First-principles data

compound & symmetry & system & functional & remark & result \\
\hline
MgSn3O4 & Pmm2 & sheet, 1 layer & PBE+D3(BJ) & - & mean distance to the nearest neighbour 2.104 Å; height between the outermost atoms 2.388 Å; lattice constant a 3.913 Å; lattice constant b 7.561 Å \\
cubic iron(001) & Fm$\bar{3}$m & film 11.9 angstroms in thickness & GGA-PBEsol & doubtful & mean distance to the nearest neighbour 2.358 Å; distance between the film's outermost nuclei 10.06 Å; shortest distance between two atoms 2.332 Å \\
monoclinic Al$_2$NbO$_8$Ta & Cm & - & PBE0 & - & calculated band gap 5.38 eV \\
orthorhombic AsGa$_2$In$_3$P$_4$ & Imm2 & - & GGA-PBEsol & - & longitudinal speed of sound in a polycrystal 4.997 km/s; transverse speed of sound in a polycrystal 2.782 km/s; elastic Debye temperature 321.1 K \\
monoclinic GeNi$_2$SiTi$_2$(010) & P2$_1$/m & film 5.5 angstroms in thickness & LDA & doubtful: it includes the strain energy of another functional's geometry & surface energy 2.88 J/m2 \\
trigonal Al$_2$AsCaIn & P3m1 & silicon-for-aluminum substitution (4-fold site), substituted fraction x = 1/12 & GGA-PBE & - & substitution energy 0.47 eV \\
monoclinic ordered Hf$_{0.25}$Zr$_{0.75}$Si & Pm & - & r²SCAN & doubtful: it includes the strain energy of another functional's geometry & formation energy -0.94 eV/atom \\
monoclinic BrI$_3$S$_4$Sb$_4$ & Pm & neutral antisite iodine on the sulfur sublattice (site 3 of 4), 24-atom supercell & LDA & - & calculated widest gap near the Fermi level 1.090 eV; calculated gap between filled and empty levels 0.000 eV \\